[HSE06 hybrid DFT] Mo3Al2 in P4/mbm, No. 127: calculated band-gap energy = 0.0 eV
[HSE06 hybrid DFT] TiGeO4 in Pmn21, No. 31: calculated band-gap energy = 3.3 eV
[BEEF-vdW] Cu4SnTe4 in I-42m, No. 121: calculated band-gap energy = 0.0 eV
[HSE06 hybrid DFT] CdAu5Al in P4/mmm, No. 123: calculated band-gap energy = 0.0 eV
[r2SCAN0] SrGaTlS4 in P4/nbm, No. 125: calculated band-gap energy = 3.7 eV
[AM05] Cs2OsO2F4 in C2/m, No. 12, under uniaxial strain of +2.4% in the [001] direction, other dimensions fixed: calculated band-gap energy = 1.3 eV
[HSEsol+SOC] Zn7S2Se3Te2 in R3m, No. 160: calculated band-gap energy = 0.9 eV
[DFT (PBEsol)] Sr2NiCuP2 in Amm2, No. 38: calculated band-gap energy = 0.0 eV